Computed values

r2SCAN predicts that interstitial P (Pᵢ) diffusion in orthorhombic TiSi₂ (titanium disilicide) in No. 70 (at rest P takes a site of Si and pushes that atom out, with a the shortest axis and c the longest, at the highest saddle for diffusion along [100], P next to 5 Ti and 9 Si, host Si displaced off the lattice sites) has a minimum P-Ti distance of 2.51 angstrom, a minimum P-Si distance of 2.52 angstrom and a d(P–V_Si) with the vacancy at the nearest ideal Si site of 0.05 angstrom.
HSE06 on r2SCAN geometries gives an In atom (bonded to 5 O; to 6 O without the defect; 2.45 Å from the defect) at an O vacancy (charge 0; the missing O was bonded to 3 In and 1 Ga; nearest metals Ga at 1.5 Å, In at 1.8 Å, In at 2.4 Å, In at 3.3 Å and Ga at 3.3 Å) in amorphous InGaO_x (In/Ga = 3/1) (remark: such values missed their lab check, which had only other elements; a learned potential made the glass) a C_Q(¹¹⁵In) of 142 MHz.
LAK predicts that orthorhombic platinum monosilicide in No. 62 (structure optimized with r2SCAN, axes chosen so that c > a > b) (remark: the lattice has imaginary phonons at 295 K in one or more functionals) has a specific Sharvin conductance, (111) plane of 0.450 ×10¹⁵ S/m².
r2SCAN ΔSCF on r2SCAN+rVV10 geometries gives a C atom (in CH3Cl2Si; bonded to 3 H and Si) of reacted SiMeCl3 (split into CH3Cl2Si (on Rh) and Cl (on Rh)) on bare (111)-oriented rhodium surface (surface concentration Γ = 1.01 nm⁻²) (remark: not checked against measurements; other products may be lower) a core-level C 1s binding-energy shift (relative to C bonded to 3 H and Si in gaseous SiMeCl3, after adding the adsorbate-free surface's work function) of -1.73 eV, an initial-state part of the C 1s shift (relative to C bonded to 3 H and Si in gaseous SiMeCl3, after adding the adsorbate-free surface's work function) of 0.26 eV and a final-state (screening) part of the C 1s shift (relative to C bonded to 3 H and Si in gaseous SiMeCl3, after adding the adsorbate-free surface's work function) of -1.99 eV.
HISS gives self-trapped holes (a peroxide at charge +2) in amorphous In-Ga-Zn oxide (In:Ga:Zn = 1:3:2) (mean over sites at the top of the valence band) (remark: a learned potential made the glass; not checked against measurements, and a related check on crystals missed) an E_c − ε(2+/0) of 2.61 eV and an ε(2+/0) − E_v of 1.16 eV.
ωB97M-V/SMD//B3LYP-D4 with 12 explicit outer waters predicts that [Pd(C₃H₄N₂)(OH)(H₂O)₂]+ in water (square planar, singlet, ligand bound by 1 ring N, protonated at ring N; ligand, in any protonation state: pyrazole) has a net intrinsic atomic orbital charge of the outer-sphere water molecules of 0.26 e.
transition-state theory on CCSD(T)//PBE0-D3(BJ) gives the gas-phase reaction ZrMe4 + H2O → ZrMe3(OH) + CH4 (remark: not checked against measurements; the reactants first form a complex; the barrier from the reactants' complex may be much higher) a log10 of the effective first-order rate constant in s⁻¹ for 100 Pa of coreactant at 200 °C of 3.9, a log10 of the effective first-order rate constant in s⁻¹ for 100 Pa of coreactant at 300 °C of 3.8 and a log10 of the effective first-order rate constant in s⁻¹ for 100 Pa of coreactant at 400 °C of 3.7.
ωB97M-V/C-PCM//B3LYP-D4 gives neutral hydrolysis of the Hf–N bond of Hf(OH)₃-NHHf(OH)₃ (a model cluster for the oxidized hafnium nitride surface) in water (hydrolysis in pure water, 3 additional explicit water molecules) (remark: this method missed its lab check; the metal has fewer neighbors than in many solids, so may react far more easily than its film; the metal may hold too few waters; ωB97M-V's barriers on metals are below measured ones; forms with a further bridge, which can be much lower, were left out) a Gibbs free energy of activation ΔG‡ at 25 °C for the greatest climb from the reactants or any previously reached minimum of 46.0 kJ/mol and a log10(k_Eyring/s⁻¹) per bond at 25 °C in pure water of 4.7.
LAK on r2SCAN geometries gives an O atom (bonded to 1 In, 1 Ga and 1 Zn; 2.72 Å from the defect) at an O vacancy holding one H (charge -1; as H on metal; the missing O was bonded to 3 In and 1 Zn; nearest metals In at 1.7 Å, In at 2.1 Å, In at 2.5 Å, In at 2.7 Å and Zn at 3.7 Å) in amorphous 3:1:2 indium-gallium-zinc oxide (remark: such values missed their lab check; a learned potential made the glass; it may ionize in a larger cell; metals trap two of the electrons, and in HSE06 such forms are almost never as stable as charge +1) a ¹⁷O NMR quadrupolar coupling parameter C_Q of 5.17 MHz.
r2SCAN gives wurtzite AlN with Mg on 25% of the cation sites and Zr on 25% of the cation sites, with the dopants filling adjacent basal planes in turn (stress-free, Al24Mg12Zr12N48 cell) (remark: the same calculation in r2SCAN+rVV10 missed its lab check) an ε∞ (E ⊥ c) of 5.30 and an ε_∞ parallel to c of 5.25.
transition-state theory on ωB97M(2)//PBE0-D3(BJ) gives the gas-phase reaction GeF4 + NH3 → GeF3(NH2) + HF (remark: not checked against measurements; the barrier from the reactants' complex may be much higher) a log10 of the effective first-order rate constant in s⁻¹ for 100 Pa of coreactant at 200 °C of -1.9, a log10 of the effective first-order rate constant in s⁻¹ for 100 Pa of coreactant at 300 °C of -1.1 and a log10 of the effective first-order rate constant in s⁻¹ for 100 Pa of coreactant at 400 °C of -0.4.
HISS gives hydrogen interstitial (H_i) in amorphous Ga-Zn oxide with Ga:Zn = 5:1 (averaged over samples, E_F at the CBM, relative to ½H₂) (remark: a learned potential made the glass; the activation energy is too high, to judge by measurements) a combined formation (lowest) and long-range migration energy, E_f + E_b, in the +1 charge state of 1.50 eV.
r2SCAN+rVV10 gives Ge(111):H (one H per top Ge atom) after 7.2 nm⁻² of the H is displaced by I (1.25 nm^2 surface supercell) (remark: from a provisional projection) a ⟨ICOHP⟩ of I–Ge bonds, added I bound to 1 Ge of -5.17 eV and a mean ICOBI per I–Ge bond, added I with 1 Ge neighbors of 0.96.
r2SCAN + T-matrix and Boltzmann transport gives Sb on Al's site in wurtzite AlN in P63mc (charge +2, no free-carrier scattering, 1e20 defects/cm³) (remark: this method missed its lab check on dopants that give free carriers; the defect's scattering is probably a little low) a lattice thermal conductivity perpendicular to the c axis at 300 K of 128 W/m-K and a lattice thermal conductivity along the c axis at 300 K of 126 W/m-K.
transition-state theory on rev-vdW-DF2//r2SCAN+rVV10 predicts that the reaction HfI4 → HfI3* + I* on monoclinic ZrO₂(-111), hydroxylated (4.5 bridging OH per nm²) (1.33 nm² supercell, gas pressure 10 Pa) (remark: this method missed its lab check on sticking probabilities) has a decadic logarithm of the reverse reaction rate constant, k in s⁻¹, at 250 °C of 8.6.
PW6B95-D3(BJ)//ωB97X-D3(BJ) gives the gas-phase ligand-exchange reaction HfCl₄ + AlH(CH₃)₂ → HfHCl₃ + Al(CH₃)₂Cl (remark: not checked against measurements) a reaction enthalpy ΔH_r (298 K) of 27.3 kJ/mol.
RPBE//r2SCAN+rVV10 predicts that the reaction SiH4(g) + Cl* → H* + SiH3Cl(g) (exchange with a surface group; the two bonds swap partners) at a surface Ge atom next to Si on Cl-covered Si(001)-2×1 (periodic surface cell, 2.36 nm²) (remark: not checked against measurements; other bonds change too) has an E_a from the adsorbed state of 1.97 eV, a ΔE‡ measured from the infinitely separated reactants of 2.05 eV and a ΔE‡_rev (adsorbed products) of 1.36 eV.
r2SCAN+rVV10 gives the reaction Ru(dmbd)(CO)3 → RuC9H10O3* (in which its C bonds to the surface's N; Ru(dmbd)(CO)3 = tricarbonyl(2,3-dimethylbutadiene)ruthenium) on clean TiN(100) (simulation cell cross-section 1.16 nm²) a Bader charge of the reacting N atom at the transition state of -1.56 e and a Bader charge of the reacting C atom at the transition state of 0.49 e.
rev-vdW-DF2//r2SCAN+rVV10 gives the reaction O-[C4H12NSi]* + MoO2Cl2 → O-MoOCl2(O[C4H12NSi])* at a full inhibitor layer of bis(dimethylamino)dimethylsilane (bound by SiMe2(NMe2)2 + H* → SiC4H12N* + C2H7N; 2.1 per nm²), less one molecule per cell, on amorphous SiO2 with 4.1 OH per nm² (1.45 nm² cell) (remark: not checked against measurements; from a constrained structure, not a true saddle; one patch of a glass that a learned potential made; the reference layer relaxed to a lower form; the slab has a lower form) a transition-state level, with the zero of energy at the separated reactants of 1.05 eV and an activation barrier relative to the adsorbed state of 1.61 eV.
DD-r2SCAN predicts that the point defect Hf_{Ge} in rutile germanium(IV) oxide (most favourable atomic arrangement for each defect charge) (remark: not checked against measurements) has a relaxation volume in charge state 0 of 10.3 Å³, a strain derivative of the formation energy in charge state 0 under tensile biaxial strain in the (001) plane of -180 meV/% and a strain derivative of the defect formation energy under uniaxial tension along [100], charge state 0 of -47 meV/%.
r2SCAN+rVV10 predicts that GaCl₃ on Si(100)-(2×1) bearing an OH–H pair on every dimer in the same-side (non-alternating) arrangement along the row (intact molecule, surface coverage 0.85 nm^-2) has an E_def(surface) of 0.30 eV, an E(adsorbate in adsorbed geometry) − E(relaxed free adsorbate) of 0.36 eV, an interaction energy of the deformed adsorbate and surface of -2.20 eV, an E_ads,nl (nonlocal dispersion part of the adsorption energy) of -0.33 eV, a ΔZPE of adsorption of 0.02 eV and a maximum harmonic frequency of the adsorbate of 434 cm^-1.
ωB97X-D3(BJ) predicts that gaseous SiPhCl3 (name: trichloro(phenyl)silane) has a ZPE of 2.668 eV.
LAK on r2SCAN geometries gives an In atom (bonded to 5 O; to 6 O without the defect; 2.22 Å from the defect) at an O vacancy (charge 0; the missing O was bonded to 3 In; nearest metals In at 1.3 Å, In at 2.2 Å, In at 3.0 Å, Zn at 3.3 Å and In at 3.3 Å) in amorphous 5:1:6 indium-gallium-zinc oxide (remark: such values missed their lab check, which had only other elements; a learned potential made the glass; includes a lasting rearrangement of the glass) a C_Q(¹¹⁵In) of -203 MHz.
ωB97X-D3(BJ) predicts that the encounter complex in the gas-phase protolytic reaction of TiCl₄ with CH₃OH yielding Ti(CH₃O)Cl₃ and HCl (singlet state) has a Ti–Cl separation for the bond that undergoes scission in the reaction of 2.21 angstrom, a MBO of the Ti–Cl bond that breaks in the reaction of 1.07, a H–O separation for the bond that undergoes scission in the reaction of 0.97 angstrom, a MBO of the H–O bond that breaks in the reaction of 0.94, a Ti-O internuclear distance for the bond formed in going from reactants to products of 2.23 angstrom and a Ti–O Mayer BO (bond made in the reaction) of 0.31.
transition-state theory on rev-vdW-DF2//r2SCAN+rVV10 gives tetrakis(dimethylamido)hafnium adsorbed on a full inhibitor layer of 1,3-dimethylimidazol-2-ylidene (bound by IMe + H* → C5H9N2*; 0.8 per nm²) on amorphous HfO2 with 6.7 OH per nm² (1.19 nm² cell, gas at 10 Pa) (remark: not checked against measurements; crowded by its periodic images; one patch of a glass that a learned potential made; with estimated vibrations) a log10 of the equilibrium site occupancy (fraction of sites) by the intact molecule at 250 °C, neglecting reactions of -6.4.
transition-state theory on r2SCAN-D4//PBE0-D3(BJ) gives the gas-phase reaction SiPh(OMe)3 + H2O → Si(OH)(OMe)3 + C6H6 (remark: not checked against measurements; the barrier from the reactants' complex may be much higher) a log10 of the effective first-order rate constant in s⁻¹ for 100 Pa of coreactant at 200 °C of -12.9, a log10 of the effective first-order rate constant in s⁻¹ for 100 Pa of coreactant at 300 °C of -10.3 and a log10 of the effective first-order rate constant in s⁻¹ for 100 Pa of coreactant at 400 °C of -8.5.
HSE06 on r2SCAN geometries gives an In atom (bonded to 5 O; to 4 O without the defect; 3.94 Å from the defect) at an O vacancy holding one H (charge -1; as H on metal; the missing O was bonded to 1 In and 2 Zn; nearest metals In at 1.7 Å, Zn at 1.8 Å, Zn at 1.9 Å, Zn at 2.5 Å and Zn at 3.2 Å) in InGaZnO₄ (amorphous, low density, 5.24 g/cm³) (remark: such values missed their lab check, which had only other elements; a learned potential made the glass; metals trap two of the electrons, and in HSE06 such forms are almost never as stable as charge +1; the sign means little, as η is near 1) a C_Q(¹¹⁵In) of -201 MHz.
ωB97X-D3(BJ) predicts that gaseous GeOI2 (name: diiodooxogermanium) has a harm. freq. (mode 1/6, ascending) of 76 cm^-1, a harm. freq. (mode 2/6, ascending) of 160 cm^-1, a harm. freq. (mode 3/6, ascending) of 181 cm^-1, a harm. freq. (mode 4/6, ascending) of 243 cm^-1, a harm. freq. (mode 5/6, ascending) of 311 cm^-1 and a harm. freq. (mode 6/6, ascending) of 1012 cm^-1.
HSE06 on r2SCAN geometries gives an O atom (bonded to 3 In at 2.04 to 2.16 Å) in amorphous 10:1:1 indium-gallium-zinc oxide (defect-free quenched configuration #3) (remark: such values missed their lab check; a learned potential made the glass) a ¹⁷O NMR quadrupolar coupling parameter C_Q of 4.85 MHz.
r2SCAN+rVV10 predicts that (La, Ta) co-doped rutile TiO₂ with 1 La and 1 Ta on Ti sites in 8 formula units (space group P1, fully optimized lattice, most stable atomic arrangement found) (remark: not checked against measurements; the rutile cell is partly reconstructed) has a greatest distance of any O atom from its ideal site of 0.50 angstrom.
r2SCAN gives wurtzite GaN with Sc on 25% of the cation sites, with the dopants confined to every second basal plane (stress-free, Ga36Sc12N48 cell) a unit-cell edge length a of 3.270 angstrom and a c lattice parameter of 5.231 angstrom.
PBE0-D3(BJ)//ωB97X-D3(BJ) gives gaseous PI3 (name: phosphorus triiodide) (remark: not checked against measurements) a first adiabatic ionization energy of 8.52 eV, an EA (vertical) of 1.19 eV, an EA_ad of 2.09 eV and an anion VDE of 3.05 eV.